First-principles data

## the reaction SiH2* → SiH* + H* on Si-terminated IrSi(011) (axes b < a < c)
harmonic transition-state theory on RPBE//rev-vdW-DF2 results
remark: no saddle, as the path falls straight to the products
log10 k_fwd (s⁻¹) at 200 °C: 8.3
log10 k_fwd (s⁻¹) at 300 °C: 9.1
log10 k_fwd (s⁻¹) at 400 °C: 9.6
log₁₀(k_−1/s⁻¹), reverse step, per site with θ = 1 for each reacting adsorbate, T = 300 °C: 8.2